Calculated properties

Crystal	Symmetry	Case	Theory	Result	expt.
CaNb2Ru3	P4/mmm	-	DFT (r2SCAN)	bulk modulus 142 GPa	-
La3BiO	Pm-3m	(100) surface plane	r²SCAN+rVV10	surface energy 0.8 J/m2	-
ZnCrP2O7	P-1	-	r²SCAN+U	density 3.96 g/cm³; energy above competing phases 28 meV/atom	-
GdNi3	R-3m	-	DFT (r2SCAN)	magnetic moment 1.6 μB/atom	saturation moment per atom = 1.64 μB
Ti2V3C4	C2/m	(001) surface plane	DFT (r2SCAN)	work function 3.1 eV	-
ordered Sn0.25Ge0.5Si0.25	I-42d	-	Meep, on r²SCAN with the gap of HSE06	wire-grid extinction ratio at 365 nm 52.3 dB; wire-grid transmittance at 365 nm 55 %	-
La3Ni2B2N3	I4/mmm	(110) surface plane, spin-restricted	DFT (r2SCAN)	surface energy 1.1 J/m2	-
Nb2NiSi2	P4/mbm	(211) surface plane, spin-restricted	DFT (r2SCAN)	surface energy 1.9 J/m2	-